First-principles data

compound	symmetry	theory	result
Ga2Cr4O9 (gallium chromium oxide)	P-3c1	r2SCAN+U shifted to the HSE06 gap	energy at which direct absorption first reaches 1 per micrometre 4.35 eV; theoretical absorption onset relative to the band gap 0.01 eV; energy at which direct absorption first reaches 10 per micrometre 4.79 eV; direct absorption coefficient at 589 nm 0.00 per μm; maximum theoretical PV efficiency for a 0.5-micrometer-thick absorber (direct absorption only) 0.0 %
intermetallic Sr3Au4Al4	Immm	r²SCAN	electron occupation of the 5d subshell per gold atom 9.7; barycentre of the filled part of the Au 5d band referenced to the Fermi energy -5.27 eV; electron occupation of the 3p subshell per aluminum atom 2.6; barycentre of the filled part of the Al 3p band referenced to the Fermi energy -2.95 eV
Cd(H2PO3)2·H2O	P-1	r2SCAN+rVV10	modulus of elasticity in shear 16.8 GPa; E-modulus 43.8 GPa; Poisson's ratio 0.30; density 3.00 g/cm³; bulk modulus 33.0 GPa; universal elastic anisotropy (AU) 2.1
Rh4IrCu	C2/m	r²SCAN	ωp 5.52 eV; vF,rms 3.29 ×10⁵ m/s; electrical resistivity times electron MFP 5.99 ×10⁻¹⁶ Ω m²; ωp,min 4.51 eV; maximum Drude plasma frequency 6.49 eV; figure of merit ρλ along the optimal transport axis 4.86 ×10⁻¹⁶ Ω m²
Ta2Mn3Ge (tantalum manganese germanide)	P6_3/mmc	r²SCAN	ωp 2.57 eV; vF,rms 2.15 ×10⁵ m/s; electrical resistivity times electron MFP 17.4 ×10⁻¹⁶ Ω m²; ωp,min 2.52 eV; maximum Drude plasma frequency 2.59 eV; figure of merit ρλ along the optimal transport axis 16.4 ×10⁻¹⁶ Ω m²
potassium-intercalated graphite (KC8)	-	r²SCAN	avg. Bader charge (K) 0.82 e; avg. Bader charge (C) -0.10 e
intermetallic Hf4TiRu5	P4/mmm	r²SCAN	avg. Bader vol. (Hf) 12.7 Å3; avg. Bader vol. (Ti) 9.6 Å3; avg. Bader vol. (Ru) 20.7 Å3
SrAgGe2O6	C2/c	r²SCAN	Vzz(Ag) 5.14 ×10²¹ V/m²; asymmetry parameter of the electric field gradient at Ag 0.77; Vzz(Sr) 3.23 ×10²¹ V/m²; asymmetry parameter of the electric field gradient at Sr 0.19; Sr quadrupolar coupling constant CQ (absolute value) 23.8 MHz; highest-frequency Sr NQR line 3.95 MHz
intermetallic SrMg3Ag2	P6/mmm	r²SCAN	Vzz(Ag) 5.49 ×10²¹ V/m²; asymmetry parameter of the electric field gradient at Ag 0.15
intermetallic Ti2VAl3	Cmmm	r²SCAN	density of states at the Fermi level 0.47 per eV per atom
NaAl(CN2)2	Pbcn	r²SCAN	CBM effective mass 0.69 m₀
GdSi	Pnma	r²SCAN	theoretical band-gap energy 0.00 eV